First-principles data

At the HISS level, a Mg substitutional on Zr in monoclinic zirconium dioxide (net spin 1 μB at charge +1 and 0 μB at charge 0) (remark: the same atoms are lower as another defect) shows a mass-weighted structural difference ΔQ = (Σ m$_i$ ΔR_i²)^½ between charge states +1 and 0 of 2.51 amu^½ Å and a peak atomic displacement for the +1/0 charge-state pair of 0.22 Å. According to r2SCAN meta-GGA, a Zn atom (bonded to 5 O; 3.57 Å from the defect) at interstitial H (charge -1; as H on metal; nearest metals In at 1.7 Å, Ga at 2.5 Å, Ga at 3.1 Å, Ga at 3.1 Å and In at 3.2 Å) in amorphous multicomponent oxide with In, Ga and Zn cations in a mole ratio of 1:2:1 (remark: not checked against measurements; a learned potential made the glass; usually not the lowest form at this charge; without the cell's charged background, about 0.2 eV higher per unit of positive charge; with the core hole its sign may differ) has an initial-state zinc 1s core-electron binding energy minus its mean value in the film without defects of -0.02 eV and a Zn 1s BE shift (initial state only, same atom, defective minus pristine) of 0.02 eV.